compound, space group, case, method, ΔE relative to the P1 ordered structure (54% unlike pairs) [meV/atom]
Si4AsN3O2, #1, "P1 site ordering, fraction of unlike pairs = 42%", HSE, -23.45
SrAs2Se3S, #1, "P1 site ordering, fraction of unlike pairs = 36%", PET-MAD-S 1.6 (machine-learned potential), 13.07